| Formula | Case | Theory | Remark | Defect-induced band shift relative to the Fermi level in cation plane 7 [eV] | Defect-induced band shift relative to the Fermi level in cation plane 8 [eV] |
|---|---|---|---|---|---|
| shorted FeCAP made of (001)-oriented Pca21 Hf0.5Zr0.5O2 and W(110) electrodes | 8 cation planes thick, ordered alloy, bcc W strained to fit the film, abrupt single-domain model, polarization counted from cubic fluorite, polarized from bottom to top, with one added O atom between cation planes 5 and 6 from the bottom, one per 79 Å², neutral cell, planes counted from the interface that the polarization points away from | r²SCAN+rVV10 | not checked against measurements | 0.20 | -0.11 |
| shorted FeCAP made of (001)-oriented Pca21 HfO2 and Rh(110) electrodes | 8 cation planes thick, fcc Rh strained to fit the film, abrupt single-domain model, polarization counted from cubic fluorite, polarized from bottom to top, with one O moved from the film's outermost layer into the electrode at the top interface, one per 79 Å², neutral cell, planes counted from the interface that the polarization points away from | r²SCAN+rVV10 | not checked against measurements | -0.28 | -0.15 |
| a shorted capacitor of wurtzite AlN (0001) between RuAl(110) electrodes | 8 cation planes thick, CsCl-type RuAl strained to fit the film, abrupt single-domain model, polarized from bottom to top, with one N moved from the film's outermost layer into the electrode at the top interface, one per 83 Å², neutral cell, planes counted from the interface that the polarization points away from | r²SCAN+rVV10 | not checked against measurements; the electrode is strained by up to 6.2%; an electrode reconstructed | -0.34 | -0.14 |